Simulation summary

Crystal & Symmetry & Theory & Result \\
\hline
Cd2TeSe & I-42d & r²SCAN+rVV10 & calculated least direct gap 1.04 eV; calculated band gap with spin-orbit coupling 0.85 eV \\
Zr$_{3}$GeO$_{8}$ & I-42m & DFT-r2SCAN & calculated least direct gap 4.78 eV \\
ordered Mg$_{0.5}$Zn$_{0.5}$SnAs$_{2}$ & I-4 & r²SCAN+rVV10 & calculated least direct gap 0.63 eV; calculated band gap with spin-orbit coupling 0.55 eV \\
SrGa$_{2}$Ge$_{2}$O$_{8}$ & P2$_{1}$/c & DFT-r2SCAN & calculated least direct gap 3.94 eV \\